DFT results

Compound	Symmetry	System	Functional	Calculated bandgap energy [eV]
LuNiAl$_2$	Cmcm, orthorhombic	-	HSE06	0.00
Pb$_2$O$_3$	-	slab model of the (001) surface, thickness t ≈ 9 Å	HISS	1.90